First-principles data

ωB97M-V//ωB97X-D3(BJ) run on PtF3 + F channel of gas-phase PtF4 dissociation (remark: not checked against measurements) finished: dissociation energy at 0 K = 2.87 eV
transition-state theory on optB88-vdW//r2SCAN+rVV10 run on Cu(111) (clean surface), tricarbonyl(trimethylenemethane)ruthenium adsorbed on a full inhibitor layer of benzenethiol (bound by PhSH → C6H5S* + ½ H2; 5.4 per nm²), supercell area of 1.48 nm² (remark: not checked against measurements; with estimated vibrations) finished: log10 k_des (k_des in s⁻¹) for desorption of the intact molecule at 150 °C = 12.3
r²SCAN run on 3C-SiC:Al (F-43m, 1.56% of C sites, [Al] = 7.6×10²⁰ cm⁻³), periodically repeated neutral dopants, lattice constants fixed at the undoped r2SCAN values, no SOC (remark: not checked against measurements) finished: doping-induced energy shift of the lowest sublevel of the split minority-spin conduction band minimum = -0.043 eV, spectral weight carried by the lowest level split from the bottom of the conduction band, for minority spin = 31 %, shift due to doping of the second-lowest minority-spin level arising from the splitting of the conduction band minimum (CBM) = 0.047 eV, spectral weight of the second-lowest minority-spin level derived from the conduction-band edge = 66 %
r²SCAN run on ordered Hf0.5Zr0.5O2 in Pc, no. 7, native O interstitial, polar orthorhombic, layer-by-layer Hf/Zr ordering on (001), defect charge -2 finished: Bader partial charge q on one oxygen atom lying 4.0 Å from the defect center = -1.30 e, Bader partial charge q on one oxygen atom lying 4.2 Å from the defect center = -1.35 e, Bader partial charge q on one zirconium atom lying 5.1 Å from the defect center = 2.65 e